Task: estimate the HSE06-D3(BJ)//r2SCAN+rVV10 result for the ligand transfer F* + AlCl2(CH3) → Cl* + AlFCl(CH3), which hands Cl to a top Si atom (originally bonded to 3 O and 1 F) on amorphous SiO₂ film surface carrying 4.1 fluorine atoms per nm² (1.45 nm² cell) (remark: r2SCAN+rVV10 missed its lab check on barriers; a higher saddle may lie on the way; one patch of a glass that a learned potential made; the surface is metastable, as it has a lower form).
Answer: activation energy from the adsorbed state 1.05 eV, relative energy of the transition state, with the separated reactants as zero 0.15 eV, reverse activation energy from the adsorbed products 0.89 eV and highest overall barrier between any state and a later state, with the desorption step counted 1.20 eV

Q: What does ωB97M-V//ωB97X-D3(BJ) give for the gas-phase reaction Hf(MeCp)2(CH3)2 + HOSiH2OSiH2OH → Hf(OSiH2OSiH2OH)(MeCp)2(CH3) + CH4 (path: direct proton transfer from the second OH; second reactant: a molecular model of a pair of neighbouring silanols; surface modeled: silica)?
A: The Eckart transmission coefficient for the highest-energy transition state at 100 °C is 1.1, the Eckart transmission coefficient for the highest-energy transition state at 200 °C is 1, the Eckart transmission coefficient for the highest-energy transition state at 300 °C is 1 and the Eckart transmission coefficient for the highest-energy transition state at 400 °C is 1.

Q: What does CCSD(T) with measured sublimation enthalpies give for the Pt(CH₃)₂(CO)₂/N₂O process for Pt, Pt(CH₃)₂(CO)₂(g) + 2 N₂O(g) → Pt(s) + 4 CO(g) + 3 H₂(g) + 2 N₂(g)?
A: The enthalpy of reaction at 298 K is -3.99 eV.

Q: What does optB88-vdW//rev-vdW-DF2 give for cleavage of Ta(CH₃)₃Cl₂* into Ta(CH₃)₃Cl* + Cl* on an Al₃Ta(110) slab terminated by Al and pre-covered by 5.0 C₂H₅ per nm² (1.4 nm² cell) (remark: the same calculation in rev-vdW-DF2 missed its lab check on clean surfaces' barriers; the barrier may be too high, as the path starts above the reactants' lowest state; the layer rearranges into a higher form than its reference, and a lower one may exist; it binds differently on the clean surface)?
A: The ETS(covered) − ETS(clean), both relative to the gas phase is 1.01 eV.